## Ba5Ga2Ge7 in C2/m
DFT (r2SCAN) results
electrons per atom (filled shells, Ba 5p): 6.0
band centre from the Fermi level (filled shells, Ba 5p): -13.98 eV
electrons per atom (filled shells, Ga 4s): 1.2
band centre from the Fermi level (filled shells, Ga 4s): -6.73 eV
electrons per atom (filled shells, Ga 4p): 2.3
band centre from the Fermi level (filled shells, Ga 4p): -3.62 eV

## ScTa$_2$C$_3$ in Immm
DFT (r2SCAN) results
mean Bader charge (Sc): 1.71 e
mean Bader charge (Ta): 2.07 e
mean Bader charge (C): -1.95 e